a free-standing (100) film of 6 cation layers cut from polar orthorhombic (Pca21) ZrO2, polar axis c, in-plane lattice relaxed, with areas as cut, bare by PBEsol on r²SCAN+rVV10 geometries (remark: not checked against measurements) => parent-crystal ΔE vs. bulk monoclinic (P21/c) 52.3 meV per cation
bare Ru(0001) vs. a-SiO2 (4.1 OH/nm²), initial uptake of tricarbonyl(trimethylenemethane)ruthenium after the inhibitor benzaldehyde (100 Pa; a full layer wherever it stays), partial pressure of the precursor: 10 Pa by transition-state theory on optB88-vdW//r²SCAN+rVV10 (no better than guessing on published processes) (remark: r2SCAN+rVV10 missed its lab check on sticking probabilities; first steps on ideal surfaces, not a film's selectivity; one patch of a glass that a learned potential made; the reference surface relaxed to a lower form; the slab has a lower form; this approach missed its lab check on selectivity; uptake on Ru(0001) may be too high) => decadic logarithm of the uptake rate ratio r(Ru(0001))/r(SiO2) at 150 °C -10.8
amorphous In-Ga-Zn oxide (In:Ga:Zn = 5:1:3), In atom (bonded to 5 O; 3.74 Å from the defect) at interstitial H (charge -1; as a hydroxyl; nearest metals Zn at 2.7 Å, In at 2.8 Å, In at 2.8 Å, In at 2.8 Å and Zn at 2.9 Å) by r²SCAN (remark: not checked against measurements; a learned potential made the glass; it may ionize in a larger cell; metals trap two of the electrons, and in HSE06 such forms are almost never as stable as charge +1; includes a lasting rearrangement of the glass; without the cell's charged background, about 0.2 eV higher per unit of positive charge; with the core hole its sign may differ) => In 1s binding energy shift without final-state effects, relative to the In average in the defect-free film 0.09 eV, defect-induced initial-state shift in the In 1s binding energy of the same atom -0.01 eV
bilayer of MoSSe (Se-Mo-S from the bottom) on MoSSe (S-Mo-Se from the bottom) sliding from AbA BaB to AbA CbC stacking, stacking written from the bottom layer up, anion sites capitalized by optB86b-vdW (remark: not checked against measurements; sensitive to the choice of valence shells) => interlayer binding energy per unit area in the AbA BaB configuration 25.44 meV Å⁻², E_barrier for sliding from AbA BaB 29.56 meV per unit cell, interlayer sliding barrier per unit area starting from the AbA BaB configuration 3.281 meV Å⁻², interlayer sliding barrier starting from AbA CbC stacking 2.20 meV per unit cell, maximum shear stress along the interlayer sliding path out of AbA BaB 667 MPa
the gas-phase dissociation CH2(SiCl3)2 → SiCl3CHSiCl3 + H, parent molecule: bis(trichlorosilyl)methane by r²SCAN-D4//ωB97X-D3(BJ) (remark: not checked against measurements) => bond dissociation energy at 0 K 4.05 eV
CH3C(CH2)NH2 on Rh(111) by detailed balance with unit sticking on r²SCAN+rVV10//rev-vdW-DF2 (remark: the same calculation in rev-vdW-DF2 missed its lab check on binding energies; the slab's lower magnetic state isn't used) => log10 of the desorption rate constant in s⁻¹ at 200 °C -4.5, log10 of the desorption rate constant in s⁻¹ at 300 °C -0.5, log10 of the desorption rate constant in s⁻¹ at 400 °C 2.2
SiOCH, modeled as methylated amorphous SiO2 with 2.8 Si-CH3 and 1.4 OH per nm², reaction O-[C3H9Si]* + MoO2Cl2 → O-MoOCl2(O[C3H9Si])* at a full inhibitor layer of (dimethylamino)trimethylsilane (bound by SiMe3(NMe2) + H* → SiC3H9* + C2H7N; 0.7 per nm²), cell footprint 1.45 nm², gas pressure set to 10 Pa by transition-state theory on optB88-vdW//r²SCAN+rVV10 (remark: not checked against measurements; one patch of a glass that a learned potential made; the product can fall back, so it assumes a further step that takes 1 s; the slab may have a lower form; with estimated vibrations) => log10 of the net rate per site in s⁻¹ at 250 °C, ignoring competing reactions -11.2, log10 of the net rate per site in s⁻¹ at 400 °C, ignoring competing reactions -10.2, log10 of the net rate per site in s⁻¹ at 550 °C, ignoring competing reactions -11.0
F-covered bixbyite In2O3(111) with 3.4 F atoms per nm², reaction In* + F* + HCOOH(g) → In(HCOO)* + HF(g) at a top In atom (originally bonded to 3 O and 3 F), simulation cell with a 1.78 nm² cross-section parallel to the surface by rev-vdW-DF2//r²SCAN+rVV10 (remark: not checked against measurements; a state may be metastable) => reaction energy of the ligand's uptake 0.07 eV
O-site N dopant in amorphous InGaZnO (In/Ga/Zn = 1/1/4), mean across sites by r²SCAN (remark: a learned potential made the glass; not checked against measurements, and a related check on crystals missed; a single hole may be bound too weakly) => transition level ε(+1/0) measured down from the CBM 0.87 eV, transition level ε(0/-1) measured down from the CBM 0.34 eV, transition level ε(+1/0) measured from the VBM 0.33 eV, transition level ε(0/-1) measured from the VBM 0.85 eV
clean Si0.5Ge0.5(001)-2×1, band of the Si-H stretch of SiH3 bonded to Si (one mode per cell) at the reacting site after the step SiH4(g) → SiH3* + H* (at the two atoms of one dimer (bare Si and bare Si)), cell covering 2.5 square nanometres by r²SCAN+rVV10 (remark: not checked against measurements; this method's intensities are noisy on Si and Ge, and weak ones by twofold or more; the product may have lower forms) => I_IR per cell (E ⊥ surface) 19 km/mol
amorphous In-Ga-Zn oxide (In:Ga:Zn = 2:1:2), Zn atom (bonded to 3 O; to 4 O without the defect; 1.71 Å from the defect) at an O vacancy (charge 0; the missing O was bonded to 2 In and 2 Zn; nearest metals Zn at 1.6 Å, Zn at 1.7 Å, In at 1.9 Å, In at 2.6 Å and Ga at 3.4 Å) by r²SCAN (remark: not checked against measurements; a learned potential made the glass; with the core hole its sign may differ) => Zn 1s binding energy shift without final-state effects, relative to the Zn average in the defect-free film 0.72 eV, defect-induced initial-state shift in the Zn 1s binding energy of the same atom 0.84 eV
(10-11)-twin boundary in WC-prototype MoP by r²SCAN => largest interstitial void radius, measured to the nearest nucleus 2.07 angstrom